Crystal; Symmetry; Functional; Remark; Result
MgAl2Se4; P-42m; DFT-r2SCAN; doubtful; harmonic average of the effective mass of holes over crystal directions 0.886 m_0
Hg2Cd2MgSe5; R3m; DFT-r2SCAN; -; harmonic average of the effective mass of holes over crystal directions 0.132 m_0
SrGeS2; Pm; DFT-r2SCAN; -; harmonic average of the effective mass of holes over crystal directions 0.432 m_0
Al2ScN3; Imm2; mTASK; -; harmonic average of the effective mass of holes over crystal directions 2.110 m_0
CaRbCsF4; I4mm; DFT-r2SCAN; doubtful; harmonic average of the effective mass of holes over crystal directions 3.153 m_0
Al5Bi3Se3; Pmm2; DFT-r2SCAN; -; harmonic average of the effective mass of holes over crystal directions 0.129 m_0
Bi2CaSrBa2Br2; R3m; DFT-PBEsol; doubtful; harmonic average of the effective mass of holes over crystal directions 3.501 m_0
Sn7PbO12; P1; DFT-r2SCAN; -; "harmonic average of the effective mass of holes over crystal directions 1.225 m_0; ω_max(Γ) of the simulation cell 634.1 cm^-1; excess enthalpy over a mechanical mixture of P21/c Pb2O3 and P21/c Sn2O3 67.71 meV per atom"
lithium indium oxide; R-3m; DFT-r2SCAN; doubtful; harmonic average of the effective mass of holes over crystal directions 1.163 m_0
CaSr2Se3; P-3m1; DFT-PBEsol; -; "harmonic average of the effective mass of holes over crystal directions 0.393 m_0; G_Hill 30.63 GPa; Hill-averaged Young's modulus 75.65 GPa; stiffness matrix element C11 85.59 GPa; stiffness matrix element C12 24.59 GPa"
Al2ScF9; P-3m1; DFT (LDA); doubtful; harmonic average of the effective mass of holes over crystal directions 2.620 m_0
SnSi5C6; Pmm2; DFT-PBEsol; -; "harmonic average of the effective mass of holes over crystal directions 0.596 m_0; G_Hill 162.3 GPa; Hill-averaged Young's modulus 384.7 GPa; Poisson's ratio (Voigt–Reuss–Hill average) 0.185; Vickers hardness predicted by an empirical model 24.50 GPa"